First-principles data

crystal & symmetry & system & method & remark & result \\
\hline
K2PdSe2 & Cmc21, no. 36 & - & PBEsol & doubtful & orientationally averaged effective hole mass (harmonic average) 1.505 m0 \\
W2MoS4Te2 & Cm, no. 8 & uniaxially strained by +2% along [010], zero transverse strain & rev-vdW-DF2 & - & orientationally averaged effective hole mass (harmonic average) 0.855 m0; E_strained − E_unstrained 4.454 meV/atom; tension-positive uniaxial stress 3.562 GPa \\
wakefieldite (YVO4) & - & - & SCAN & - & orientationally averaged effective hole mass (harmonic average) 4.272 m0 \\
In2GaAl2N5 & I-4m2 & - & PBEsol & - & orientationally averaged effective hole mass (harmonic average) 0.370 m0; isotropic shear modulus μ (Hill approximation) 81.03 GPa; Young's modulus (Voigt–Reuss–Hill average) 209.7 GPa; C11 309.3 GPa; C12 61.33 GPa \\
In4Ga2Se5S & P3m1, no. 156 & at 8 GPa & vdW-DF & - & orientationally averaged effective hole mass (harmonic average) 0.215 m0 \\
BaPbCl4 & P4/mmm & - & SCAN & - & orientationally averaged effective hole mass (harmonic average) 1.490 m0 \\
FeC4O4 & Ibam, no. 72 & constrained to the RuC4O4 lattice & r2SCAN+rVV10 & - & orientationally averaged effective hole mass (harmonic average) 3.133 m0 \\
Mg7Se5Te2 & R3m, no. 160 & - & PBEsol & - & orientationally averaged effective hole mass (harmonic average) 0.510 m0 \\
Mo3S4Se2 & Cm, no. 8 & +3% biaxial strain in (001), no Poisson relaxation & OFR2 & - & orientationally averaged effective hole mass (harmonic average) 0.855 m0 \\
NaInHfF6 & P312, no. 149 & +3% biaxial strain parallel to (10-10) & HSE06 & doubtful & orientationally averaged effective hole mass (harmonic average) 2.042 m0 \\
LiCdCl3 & Cmc21, no. 36 & - & r2SCAN+D3(BJ) & - & orientationally averaged effective hole mass (harmonic average) 1.261 m0 \\
LiAg2TaSe4 & I-4, no. 82 & uniaxially strained by -4.5% along [100], zero transverse strain & PBEsol & doubtful & orientationally averaged effective hole mass (harmonic average) 1.448 m0 \\
CuZn2P2O8 & P-1, no. 2 & - & PBEsol & - & orientationally averaged effective hole mass (harmonic average) 2.609 m0; highest spin magnetic moment among all atomic sites 0.616 μ_B \\
Zn2SiO4-II & - & uniaxial strain ∥ [001]: -1% & LDA & doubtful & orientationally averaged effective hole mass (harmonic average) 2.961 m0 \\
Hf3SnO8 & R-3m & at 15 GPa & r2SCAN & - & orientationally averaged effective hole mass (harmonic average) 0.883 m0 \\
CN6O & Pnma, no. 62 & +2.25% biaxial strain in (001), no Poisson relaxation & LDA & doubtful & orientationally averaged effective hole mass (harmonic average) 3.422 m0 \\
Cd2ZnSSe2 & Cmc21, no. 36 & uniaxial strain ∥ [100]: +2.4% & PBEsol & - & orientationally averaged effective hole mass (harmonic average) 0.248 m0; E_strained − E_unstrained 2.245 meV/atom; tension-positive uniaxial stress 1.274 GPa \\
Ga2SeS & P21/m, no. 11 & - & r2SCAN & - & orientationally averaged effective hole mass (harmonic average) 0.396 m0 \\
LaAlTiO5 & C2/c, no. 15 & - & r2SCAN & doubtful & orientationally averaged effective hole mass (harmonic average) 3.542 m0 \\
Cs4TaV3N8 & P-4m2 & on the lattice of Cs4TaNb3N8 & OFR2 & doubtful & orientationally averaged effective hole mass (harmonic average) 0.325 m0 \\
HgAlInS2Te2 & C2, no. 5 & - & mBJ & - & orientationally averaged effective hole mass (harmonic average) 0.469 m0 \\
Ga2AlB2P5 & R3m, no. 160 & uniaxial strain ∥ [0001]: +1% & r2SCAN & - & orientationally averaged effective hole mass (harmonic average) 0.316 m0; E_strained − E_unstrained 1.255 meV/atom; tension-positive uniaxial stress 2.432 GPa \\
InGeS3 & P-31m, no. 162 & - & r2SCAN+D3(BJ) & - & orientationally averaged effective hole mass (harmonic average) 1.242 m0; isotropic shear modulus μ (Hill approximation) 19.48 GPa; Young's modulus (Voigt–Reuss–Hill average) 49.22 GPa; C11 123.5 GPa; C12 38.26 GPa \\
BaSi4O9 & C2, no. 5 & - & r2SCAN+rVV10 & doubtful & orientationally averaged effective hole mass (harmonic average) 2.089 m0 \\